First-principles data

crystal  symmetry  case  theory  result
Li3Ag2AuSc2Ga4O12  C2/m, no. 12  -  r²SCAN  E_form -2.11 eV atom⁻¹
MgRe2N4  Pnnm, no. 58  elements: metals  r2SCAN+rVV10  lowest formation energy of an AB + BA antisite defect pair 7.46 eV
Pd2Sc2O7  Fd-3m, no. 227  neutral O-site vacancy  r²SCAN  total magnetic moment change ΔM upon vacancy formation 0.00 Bohr magnetons
Li2BeZnGa2As4  P-4m2  -  G0W0 from r2SCAN (with r2SCAN's spin-orbit coupling added)  calculated direct QP gap (G₀W₀+SOC) 1.60 eV; calculated Eg,dir − Eg (G0W0+SOC) 0.06 eV
RbLi2Mn3SbAs2  P4/nmm, no. 129  -  r²SCAN  net magnetic moment μ 0.00 μB/atom
BiMg3Al5Te9  P1, no. 1  Br at the Te position  the study of a defect in HSE06 (with r2SCAN+rVV10's lattice and size correction)  HSE06 defect acceptor level above the VBM 1.59 eV; ionisation energy of the defect's deepest level with respect to the nearer band edge (HSE06) 0.75 eV; HSE06 depth of the Br donor level below the CBM 0.75 eV
rock-salt zirconium carbide(100) surface  -  slab: large  RPBE  adsorption energy of atomic oxygen at the GGA-RPBE level -0.06 eV
Sc6Ta5Re3N16  Amm2, no. 38  -  PBEsol  bulk modulus B0 276 GPa
Ni2GeO4  Imma  -  r2SCAN+U  cell volume per atom 10.2 Å³/atom
Be2GaPN4  Pnma, no. 62  -  a search for surface states (r2SCAN)  calculated total extent of surface states into the band gap 0.39 eV; calculated in-gap extent of occupied surface states above the bulk VBM 0.22 eV; calculated intrusion of empty surface bands into the bulk gap 0.18 eV
Rb2Cu2TeS  P21/m  -  r²SCAN  calculated bandgap energy 1.91 eV
PbIn15O24  P2, no. 3  -  HSE06  net magnetic moment μ 0.00 μB/atom